Computed values

formula  space group  case  method  remark  result
interstitial Ca in amorphous Al<sub>2</sub>O<sub>3</sub>  -  E<sub>F</sub> halfway between the valence and conduction band edges  HSE06 on r2SCAN geometries  not checked against measurements; a learned potential made the glass  stable charge state q 2 e
amorphous Si<sub>3</sub>N<sub>4</sub>, surface groups: 4.3 NH<sub>2</sub>/nm² + 4.3 NH/nm²  -  reaction N-H* + Si(nPr)Cl3 → N-Si(nPr)Cl2* + HCl (Si(nPr)Cl3 = trichloro(propyl)silane), cell footprint 1.16 nm²  ωB97M-V//r2SCAN+rVV10  r2SCAN+rVV10 missed its lab check on barriers; its edge-sharing tetrahedra may be unusually reactive; one patch of a glass that a learned potential made; the slab has a lower form  reaction barrier from the adsorbed state 0.50 eV; ΔE‡ relative to the separated reactants -0.25 eV
InP (indium monophosphide)  F-43m, no. 216  periodically ordered alloy containing 1 S_P per 8 P lattice sites, cell formula In<sub>8</sub>P<sub>7</sub>S, SG F-43m, charge 0, shear plane (111), shear direction [11-2], other σ<sub>ij</sub> = 0  r2SCAN meta-GGA  -  normal strain ε<sub>n</sub> across the shear plane at γ = 42% -2.4 %; normal strain ε<sub>n</sub> across the shear plane at γ = 43.9% -2.8 %; normal strain ε<sub>n</sub> across the shear plane at γ = 45.5% -3.0 %; normal strain ε<sub>n</sub> across the shear plane at γ = 47.2% -3.4 %; normal strain ε<sub>n</sub> across the shear plane at γ = 49% -3.7 %
hydroxylated MgO(111) surface with 13.1 bridging OH groups per nm²  -  O atom (bonded to O of the surface; accepting 2 H bonds from O) of adsorbed atomic O, adsorbed at a surface density of 1.09 × 10¹⁴ per cm²  r2SCAN ΔSCF on r2SCAN+rVV10 geometries  not checked against measurements; at best metastable, as a reacted form is lower  O 1s XPS shift due to initial-state effects, relative to O with 2 bonded H neighbors in H<sub>2</sub>O vapor -2.83 eV
one Al atom on a free-standing h-BN monolayer with a four-atom vacancy (one B atom plus its three nearest neighbors removed)  -  -  r2SCAN+rVV10  this method missed its lab check  binding energy at the most stable site, relative to the free atom (positive = bound) 1.37 eV; energy at the penetration transition state, referenced to the free atom 0.23 eV; lowest-energy-site energy with respect to bulk aluminum 2.36 eV; transition-state energy of through-layer migration, bulk aluminum as reference 3.96 eV; lowest-energy-site energy with respect to an adatom on the pristine monolayer -1.07 eV; energy of the penetration transition state referenced to the adatom on the pristine sheet 0.53 eV
underdense amorphous InGaZnO<sub>4</sub> of density 4.75 g/cm³  -  O atom (bonded to 1 In and 2 Ga at 1.86 to 2.23 Å), melt-quench model no. 2, without defects  HSE06 on r2SCAN geometries  such values missed their lab check; a learned potential made the glass  nuclear quadrupole coupling constant C_Q of ¹⁷O 4.29 MHz
amorphous oxide with a metal composition of In:Ga:Zn = 1:2:1  -  Ga atom (with a share of the trapped electrons; neighbours O at 1.84, 1.84 and 1.89 Å; nearest metal In at 2.59 Å; 1.61 Å from the defect) at an O vacancy (charge 0; the missing O was bonded to 1 In, 1 Ga and 1 Zn; nearest metals Ga at 1.6 Å, Zn at 1.8 Å, In at 2.0 Å, Zn at 3.4 Å and Ga at 3.5 Å)  r2SCAN meta-GGA  a learned potential made the glass  sphere-projected s population difference for the same atom (defective minus defect-free) 0.06
(111) face of bare copper  -  ordered monolayer of the phosphonic acid C8H19O3P (R-PO(OH)2 → RPO3* + H2, R = octyl)  r2SCAN+rVV10 on rev-vdW-DF2 geometries  not checked against measurements; a small difference, which magnifies errors; at one density or more, includes a rearrangement of the surface  ΔE<sub>rxn</sub> per additional molecule for a coverage change from 4.55 to 5.21 nm⁻² (exothermic if negative) -0.5 eV